monoclinic InAlTe2 (C2/m)
functional: PBEsol
computed band-gap energy: 0.45 eV

rhombohedral La2ZnPdO6 (R-3)
functional: DD-r2SCANH
computed band-gap energy: 3.28 eV

monoclinic Pb2Ge3C (Cm)
functional: HSE12s
computed band-gap energy: 0.00 eV

antiperovskite Co4N, +0.8% biaxial strain in the (001) plane
functional: r2SCAN
computed band-gap energy: 0.00 eV